SnGeBi2Te5 (R3m, No. 160) by optB88-vdW -> incompressibility 28 GPa
SrAl2 (Fd-3m, No. 227), at the lattice parameters of BaAl2 by PET-OMat-S (machine-learned potential) -> incompressibility 31 GPa
δ-titanium nitride by PBE -> incompressibility 276 GPa [measured: bulk modulus 270 GPa (polycrystal, 298 K)]
SiGe7 (P-43m) by LDA -> incompressibility 77 GPa
rocksalt niobium carbide (Fm-3m, No. 225) by LDA -> incompressibility 336 GPa [measured: bulk modulus 307 GPa (initial value from lattice parameter compression, shock-based marker pressure scale, high-pressure X-ray diffraction)]
Mn5Pt2Pd3 (P2/m) by SevenNet-0 (machine-learned potential) -> incompressibility 156 GPa
ZrTa4W3C8 (R3m, No. 160) by PET-MAD-S 1.6 (machine-learned potential) -> incompressibility 276 GPa
InScO3 (R3c, No. 161) by LDA -> incompressibility 189 GPa
Ga3AlBi4 (R3m, No. 160) by PET-OMAD-S (machine-learned potential) -> incompressibility 40 GPa
B4Sb2AsP (P-42m, No. 111) by PBE -> incompressibility 118 GPa
potassium metaborate (KBO2) (Fd-3m, No. 227) by PET-OMat-S (machine-learned potential) -> incompressibility 149 GPa
In2Al2As3Sb (Pm) by PBEsol -> incompressibility 59 GPa
ZrSi2Ge3 (Cm, No. 8) by PET-OMAD-S (machine-learned potential) -> incompressibility 75 GPa
tungsten (W) (Im-3m, No. 229) by PET-OMAD-S (machine-learned potential) -> incompressibility 295 GPa [measured: bulk modulus 323 GPa (bcc)]
TaSiC2 (R3m) by MACE-MPA-0 (machine-learned potential) -> incompressibility 166 GPa
Cu3Au-type MnZn3, at the lattice parameters of VZn3 by SevenNet-l3i5 (machine-learned potential) -> incompressibility 97 GPa